Task: estimate the PBEsol result for the hafnium phosphide Hf$_{3}$P [I$\bar{4}$, tetragonal].
Answer: volume per atom 18.5 Å^3/atom